Task: estimate the HSE06 result for interstitial C near the interface of SiO2 on 4H-SiC(11-20) (4.6 Å into the amorphous SiO2 from interface 2, bonded to 1 O + 1 Si at charge +2, bonded to 1 O + 2 Si at charge -2) (remark: one site in one model).
Answer: net spin moment (charge state 0) 0.00 μB, length of the C atom's shortest bond, to O (charge state 0) 1.218 Å and intrinsic atomic orbital (IAO) charge of the C atom (charge state 0) -0.21 e